HSE06 hybrid DFT gives tetragonal In2HgSrGe (I4mm) ((110) biaxial strain, ε = -0.8%) (remark: doubtful) a density of states within about 0.2 eV of the Fermi energy of 0.223 states/eV per atom.
SCAN+rVV10 predicts that HfIrAuSn (I-4m2) (on the lattice of HfIrRhSn) has a density of states within about 0.2 eV of the Fermi energy of 0.306 states/eV per atom and a mean magnitude of the group velocity on the Fermi surface of 3.763 10⁵ m/s.
DFT (PBEsol) gives rhombohedral SnCdAsSb (R3m) (same cell size and shape as ZnSnAsSb) a density of states within about 0.2 eV of the Fermi energy of 0.078 states/eV per atom.
r²SCAN-L gives CaAg2In (Fm-3m) a density of states within about 0.2 eV of the Fermi energy of 0.439 states/eV per atom and a mean magnitude of the group velocity on the Fermi surface of 8.009 10⁵ m/s.
HSE06 hybrid DFT predicts that cubic ordered Al0.75In0.25Se (Pm-3m) (-0.8% uniaxial strain parallel to [110]) (remark: doubtful) has a density of states within about 0.2 eV of the Fermi energy of 0.349 states/eV per atom.
AM05 gives orthorhombic ZrSi2CGe2 (Imm2) ((100) biaxial strain, ε = +1.5%) a density of states within about 0.2 eV of the Fermi energy of 0.328 states/eV per atom.
DFT (PBEsol) gives trigonal NbTaHfC3 (P3m1) a density of states within about 0.2 eV of the Fermi energy of 0.291 states/eV per atom, a Voigt–Reuss–Hill shear modulus of 218.8 GPa, an isotropic Young's modulus in the Voigt–Reuss–Hill (VRH) scheme of 529.2 GPa, an elastic stiffness constant C11 of 580.1 GPa, an elastic stiffness constant C12 of 141.4 GPa and an elastic stiffness constant C13 of 184.9 GPa.
r²SCAN+SOC predicts that monoclinic TiTaSi4 (C2/m) (same cell size and shape as ZrTiSi4) has a density of states within about 0.2 eV of the Fermi energy of 0.385 states/eV per atom.
DFT (PBEsol) gives cubic AlNiMoW (F-43m) (same cell size and shape as TaMoNiAl) a density of states within about 0.2 eV of the Fermi energy of 0.847 states/eV per atom, a mean magnitude of the group velocity on the Fermi surface of 3.063 10⁵ m/s and a maximum site-projected spin moment of 0.000 Bohr magnetons.
PBEsol+SOC predicts that CoRh2Pt (I-4m2) has a density of states within about 0.2 eV of the Fermi energy of 1.439 states/eV per atom, a maximum site-projected spin moment of 1.811 Bohr magnetons and a largest orbital moment magnitude on any atom of 0.100 Bohr magnetons.
HSE06 hybrid DFT predicts that LaRh2Ge2 (I4/mmm) has a density of states within about 0.2 eV of the Fermi energy of 0.327 states/eV per atom.
optB86b-vdW predicts that cubic GaV6Sb (Pm-3) has a density of states within about 0.2 eV of the Fermi energy of 1.647 states/eV per atom.
r²SCAN+rVV10 gives cubic InRh2Mg (Fm-3m) (same cell size and shape as MgNi2In) a density of states within about 0.2 eV of the Fermi energy of 0.281 states/eV per atom, a mean magnitude of the group velocity on the Fermi surface of 7.974 10⁵ m/s, a direction-averaged Drude plasma frequency of 5.996 eV and an orientation-averaged ρλ product of 11.87 10⁻¹⁶ Ω m².
r²SCAN-L predicts that VSi2 (Cmcm) (on the lattice of TiSi2) has a density of states within about 0.2 eV of the Fermi energy of 0.534 states/eV per atom.
HSE12 gives Ta2Co3Cu (R-3m) (+6.75% shear strain between [0001] and [1-100]) a density of states within about 0.2 eV of the Fermi energy of 0.277 states/eV per atom, an elastic strain energy of 21.63 meV per atom and a σ_shear of 8.208 GPa.
DFT (PBEsol) gives TiPdAu (I4mm) (-1% biaxial strain in the (110) plane) a density of states within about 0.2 eV of the Fermi energy of 0.504 states/eV per atom, a mean magnitude of the group velocity on the Fermi surface of 3.710 10⁵ m/s, an elastic strain energy of 3.943 meV per atom and a mean in-plane stress (negative in compression) of -4.197 GPa.